Crystal, System, Method, Remark, Result
amorphous In-Ga-Zn oxide (In:Ga:Zn = 1:3:6), "Zn atom (bonded to 4 O; 3.12 Å from the defect) at interstitial H (charge -1; as a hydroxyl; nearest metals Zn at 2.5 Å, Ga at 2.5 Å, In at 2.6 Å, Zn at 2.6 Å and Zn at 2.9 Å)", LAK on r²SCAN geometries, "such values missed their lab check; a learned potential made the glass; metals trap two of the electrons, and in HSE06 such forms are almost never as stable as charge +1; includes a lasting rearrangement of the glass", ⁶⁷Zn quadrupolar coupling constant C_Q -25.5 MHz
α-AlF3(01-12) carrying one AlF3 adspecies, "reaction Al(NH3)* + 3 F* → AlF3(NH3)(g) at the added Al atom (originally bonded to 5 F), 1.92 nm² cell", r²SCAN+rVV10, not checked against measurements; a state may be metastable, E_des of the etch product 2.77 eV
tetragonal (P42/nmc) HfO2 with Y on 12.5% of the cation sites and compensating vacancies on 3.12% of the O sites, "stress-free, one quasi-random Hf28Y4O62 cell", HSE06, "the same calculation in r2SCAN+rVV10 missed its lab check; the tetragonal cell is distorted, and is tetragonal only on average; the cell is held, and may deform if free", one third of the trace of the static dielectric tensor at fixed strain 28.2; lowest principal static κ at fixed strain 25.7; intermediate principal value of the clamped static dielectric tensor 28.8; largest principal static dielectric constant at fixed strain 30.2
[Ag(C2H4NO2)(H2O)3] dissolved in water, "distorted seesaw, singlet, ligand bound by 1 amine N; ligand, in any protonation state: glycinate", ωB97M-V/SMD//B3LYP-D4 with no outer waters, -, IAO-derived charge on the silver atom 0.70 e; intrinsic atomic orbital charge on the glycinate ligand -0.73 e; mean IAO charge of the aqua ligands 0.01 e; max q_IAO(H) 0.432 e